First-principles data

Compound; Symmetry; measured; Theory; Result
silver orthoborate-II; -; -; DFT-HSE06; theoretical least direct gap 2.62 eV
Ra2TiPoO6; I4mm; -; r2SCANh; "theoretical least direct gap 3.78 eV; density 8.60 g/cm³; energy above competing phases -1 meV/atom"
alpha-zirconium phosphite; -; -; DFT-r2SCAN; theoretical least direct gap 5.08 eV
CuCdBS3; C2, monoclinic; -; HSEsol; "theoretical least direct gap 2.53 eV; density 4.59 g/cm³"
AgAuBr3Cl; Cc, monoclinic; -; DFT-HSE06; theoretical least direct gap 1.69 eV
LiMg3GaO5; C2/m, monoclinic; -; DFT-HSE06; "theoretical least direct gap 6.15 eV; density 4.21 g/cm³"
LaRhTe; R3m; -; DFT-r2SCAN; theoretical least direct gap 0.13 eV
TlWSe2Br; Pca21, orthorhombic; -; DFT-HSE06; theoretical least direct gap 1.90 eV
Sr(OH)2·H2O; Pmc21, orthorhombic; -; DFT-HSE06; theoretical least direct gap 6.36 eV
Mn4Te3S; Cmcm; -; DFT-HSE06; theoretical least direct gap 1.56 eV
BaLa2S4; Cc, monoclinic; -; DFT-HSE06; theoretical least direct gap 2.98 eV
NaSrIrH6; F-43m; -; DFT-HSE06; theoretical least direct gap 4.75 eV
sodium orthosilicate (Na4SiO4); C2/c, monoclinic; -; DFT-HSE06; theoretical least direct gap 5.01 eV
AgAu2I3; P-421m; -; DFT-HSE06; theoretical least direct gap 2.17 eV
Mn5Sb2O12; R-3, rhombohedral; -; DFT-r2SCAN; theoretical least direct gap 1.10 eV
cesium hexachlorotantalate (CsTaCl6); R-3, rhombohedral; -; DFT-HSE06; theoretical least direct gap 4.06 eV
ZnSiP2; P-4m2; ZnSiP2 (I-42d): smallest direct gap = 3.03 eV (80 K, thermoreflection), density = 3.39 g/cm³ (X-ray); HSEsol; "theoretical least direct gap 1.39 eV; density 3.46 g/cm³; energy above competing phases 49 meV/atom"
K2PtF4; P4/mmm; -; DFT-HSE06; theoretical least direct gap 3.67 eV
BiIrS3; Pnma, orthorhombic; -; DFT-HSE06; theoretical least direct gap 1.84 eV
Na4CuO4; Cmcm, orthorhombic; -; DFT-r2SCAN; theoretical least direct gap 0.95 eV
manganese(II) oxide (MnO); I4cm, tetragonal; -; r2SCAN+U; theoretical least direct gap 1.23 eV
K2NaInF6; Fm-3m; -; DFT-HSE06; theoretical least direct gap 7.75 eV
CsCoCl3; P63/mmc; -; r2SCAN+U; theoretical least direct gap 3.11 eV
wurtzite-stannite Cu2HgGeS4; Pmn21, orthorhombic; band gap = 1.6 eV (high-temperature orthorhombic); DFT-HSE06; theoretical least direct gap 1.19 eV